When a Nb_Ti center in Ti₂HfB₄ [Immm] (1/10 substitution) is calculated with DFT (PBEsol), the density of states within about 0.4 eV of the Fermi level is 0.330 states/eV per atom.
When La2RuPt3P4 [P-4m2] is calculated with r2SCAN+SOC, the density of states within about 0.4 eV of the Fermi level is 0.436 states/eV per atom.
When Al₄Cu₂Ir₂Ru [C2] is calculated with HISS, the density of states within about 0.4 eV of the Fermi level is 0.493 states/eV per atom.
We ran DFT (r2SCAN) on GaVMgO₄ [Imma] (remark: doubtful: the cells may differ in a second way, such as a distortion that only some of them made, so their differences needn't come from the stated change) and found that its density of states within about 0.4 eV of the Fermi level is 0.268 states/eV per atom.
When an Oᵢ⁰ center in SnCu₆O₈ [Fm3̄m] (periodic cell with 30 atoms) is calculated with hybrid DFT (HSE06), the density of states within about 0.4 eV of the Fermi level is 0.354 states/eV per atom.
When a Ni_Zn center (site 2 of 3) in Sn₃AlZn₄Ba₂ [C222] (1/12 substitution) is calculated with r2SCAN+rVV10, the density of states within about 0.4 eV of the Fermi level is 0.344 states/eV per atom.
We ran DFT (PBEsol) on a Nb_Zr⁰ center in a sheet of NbZrHfS₆ (periodic cell with 36 atoms) and found that its density of states within about 0.4 eV of the Fermi level is 0.365 states/eV per atom.
We ran hybrid DFT (HSE06) on Sn substituting for Al in Rh3CuAl2 [P4/mmm] (1 in 8) and found that its density of states within about 0.4 eV of the Fermi level is 0.308 states/eV per atom.
We ran DFT (PBEsol) on FeNa₂Br₄ [Cmmm] and found that its density of states within about 0.4 eV of the Fermi level is 0.468 states/eV per atom, its spin polarisation near the Fermi level is -99.98 % and its largest spin moment on one atom is 3.516 μB.
When a Vac_Al⁰ center in AlMgCa [C2/m] (periodic cell with 36 atoms) is calculated with HSE12s, the density of states within about 0.4 eV of the Fermi level is 0.463 states/eV per atom.
We ran HISS on a Pd_Pt center (site 2 of 3) in Pt₄La₃ [R3̄] (1/16 substitution) and found that its density of states within about 0.4 eV of the Fermi level is 0.415 states/eV per atom.
When ZnCoRuTa [F4̄3m] is calculated with BEEF-vdW, the density of states within about 0.4 eV of the Fermi level is 0.309 states/eV per atom.